DFT results

K2Ca2SbBi [P4mm] | r2SCAN meta-GGA | formation energy -0.93 eV per atom
ordered TiTa0.5Nb0.5Cu4 [C2/m] | HSE06 hybrid DFT | formation energy 0.00 eV per atom
D019 Ni3Sn | optPBE-vdW | formation energy -0.16 eV per atom [measured: formation enthalpy -99.6 kJ/mol (LT, 298 K, nominal composition Ni0.74Sn0.26, tin solution calorimetry)]
B1 Hf1 Na1 O4 [I-4] | DFT (PBEsol) | formation energy -2.68 eV per atom
Ca4Au2SbP [P2/m] | r2SCAN meta-GGA | formation energy -1.02 eV per atom
Ag1 Cu1 [Amm2] | HSE06 hybrid DFT | formation energy 0.33 eV per atom
MgAgBi [P4/nmm] | rMS-RPBEl | formation energy -0.16 eV per atom
Ir1 Rh3 [Pm-3m] | RPA@r2SCAN | formation energy 0.01 eV per atom
O4 Zn2 Zr1 [Imma] | DFT (PBEsol) | formation energy -2.24 eV per atom
Ti4C3N [Pm-3m] | DFT-LDA | formation energy -1.29 eV per atom
ordered Hg0.75Cd0.25Se0.5Te0.5 [Pmm2] | PET-OMat-S (machine-learned potential) | formation energy -0.26 eV per atom
Al1 Ba1 Cd1 [I4/mmm] | r2SCAN meta-GGA | formation energy -0.24 eV per atom
chalcostibite copper antimony disulfide [Pnma] | DFT (PBEsol) | formation energy -0.30 eV per atom [measured: formation enthalpy -119 kJ/mol (298 K, EMF)]
NbVTa2 [Fm-3m] | HSE06 hybrid DFT | formation energy 0.06 eV per atom
Li4SnSiS6 [Cm] | r2SCAN meta-GGA | formation energy -1.15 eV per atom
Ag1 Zn1 Zr1 [P4/nmm] | DFT (PBEsol) | formation energy -0.13 eV per atom
Al2 Ga4 N4 P1 Sb1 [Cm] | r2SCAN meta-GGA | formation energy -0.41 eV per atom
ordered Rb0.5K0.5TlBrCl [P2/m] | r2SCAN meta-GGA | formation energy -1.62 eV per atom
Sn2BiSbTe5 [R3m] | DFT-LDA | formation energy -0.18 eV per atom
ordered Sc0.5In0.25Ga0.25N [Cmmm] | RPA@r2SCAN | formation energy -0.99 eV per atom
ordered Ag2GeS2Te0.5Se0.5 [Cm] | PET-OMat-S (machine-learned potential) | formation energy -0.20 eV per atom
Ag1 Ga2 Pd2 [P-3m1] | LAK (remark: doubtful: it includes the strain energy of another functional's geometry) | formation energy -0.26 eV per atom
In3Al3N2As4 [P3m1] | HSE06 hybrid DFT | formation energy -0.16 eV per atom
Ba4 O5 Pb1 [I4] | DFT (PBEsol) | formation energy -2.32 eV per atom
Hf1 Na2 S3 Se1 Zn1 [Cm] | MS-B86bl (remark: doubtful: it includes the strain energy of another functional's geometry) | formation energy -1.10 eV per atom
La1 Ni2 Sc1 [Amm2] | GAM | formation energy -0.16 eV per atom
Ag2 S3 Si1 [C2/c] | DFT (PBEsol) | formation energy -0.31 eV per atom
Pb3SnSeTe3 [P4/mmm] | PET-OMat-S (machine-learned potential) | formation energy -0.41 eV per atom
zirconium triselenide [P21/m] | r2SCAN+rVV10 (remark: doubtful: it includes the strain energy of another functional's geometry) | formation energy -1.24 eV per atom
Ca3AlO [Pm-3m] | DFT-LDA | formation energy -1.41 eV per atom
Al3 Pt4 W1 [P4/mmm] | r2SCAN+SOC | formation energy -0.73 eV per atom
C3 Ta2 V1 W1 [R3m] | r2SCAN+D3(BJ) | formation energy -0.50 eV per atom